DFT results

We ran rev-vdW-DF2 on atomic Si adsorbed on Si-terminated C54-TiSi2(111) (remark: the surface itself rearranges) and found that its shortest bond from adsorbate Si to surface Si is 2.36 Å and its shortest bond from adsorbate Si to surface Ti is 2.71 Å.
When SiHCl on Si-terminated hexagonal MoSi2(10-11) is calculated with rev-vdW-DF2, the shortest bond from adsorbate Si to surface Si is 2.42 Å, the shortest bond from adsorbate Si to surface Mo is 2.50 Å, the Si-H bond length within the adsorbate is 1.50 Å and the Si-Cl bond length within the adsorbate is 2.10 Å.
We ran rev-vdW-DF2 on SiH2 adsorbed on the Ni/Si termination of NiSi(111) and found that its shortest bond from adsorbate Si to surface Si is 2.37 Å and its Si-H bond length within the adsorbate is 1.50 Å.
We ran rev-vdW-DF2 on SiH2Cl adsorbed on the Si-terminated NbSi2(10-12) surface and found that its shortest bond from adsorbate Si to surface Si is 2.48 Å, its shortest bond from adsorbate Si to surface Nb is 2.60 Å, its shortest bond from adsorbate H to surface Nb is 1.88 Å, its longest Si-H bond length within the adsorbate is 1.74 Å and its Si-Cl bond length within the adsorbate is 2.08 Å.